Calculated properties

B2 AlRu (Pm-3m) | MS2 | DOS near EF (about ±0.2 eV) 0.784 states/eV per atom | mean carrier speed at the Fermi energy 5.567 10⁵ m/s
TiNbAlC (P-3m1), [1-100] axis strained uniaxially by +2.4% | PBE (remark: doubtful: the k-mesh, or the interpolation on it, may be too coarse) | DOS near EF (about ±0.2 eV) 0.326 states/eV per atom
HfTiVN3 (P3m1), -1.6% (10-10) biaxial strain | AM05 | DOS near EF (about ±0.2 eV) 0.473 states/eV per atom | strain energy 9.068 meV/atom | mean in-plane stress σ∥ (positive = tensile) -9.346 GPa
MnFe7 (P2/m) | r2SCAN | DOS near EF (about ±0.2 eV) 0.791 states/eV per atom | spin polarization around the Fermi energy -54.88 % | maximum local spin moment 3.215 μB